When rubidium replacing potassium (site 2 of 2) in K2NaNbO4 (space group I-4) (1 out of 10) is calculated with DD-r2SCANH, the calculated largest eigenvalue gap in the neighborhood of the Fermi level is 7.931 eV and the calculated energy gap between occupied and unoccupied states is 7.931 eV.